{"formula": "Mn2PtPdNi2", "sg": "P4/mmm, tetragonal", "xc": "DFT-r2SCAN", "mean density of states in a window of roughly ±0.2 eV centred on E_F [states/eV per atom]": 0.556, "spin polarisation in the vicinity of the Fermi level [%]": -44.73, "G_Hill [GPa]": 70.57, "Young's modulus E in the Hill approximation [GPa]": 185.9, "elastic constant C11 [GPa]": 284.1, "elastic constant C12 [GPa]": 79.09}